Computed values

compound, space group, case, theory, result
Cu₃Au(100) slab, I4/mmm, 3.7 Å slab, HSE06, DOS within ~0.2 eV of E_F 0.245 states/eV per atom
Cd₄AsSe₂I(100) slab, I-42m, 6.2 Å slab, HSE06, EA 3.45 eV
OsSr₂H₆(110) slab, Fm-3m, 8.0 Å slab, r2SCAN, surface energy 0.82 J/m²
Ca₄GeS₅, -, "slab cut parallel to the (100) plane, approximately 9 Å thick, indexed in the ordered unit cell, with Zn on the outermost Ca sites", AM05, EA 2.90 eV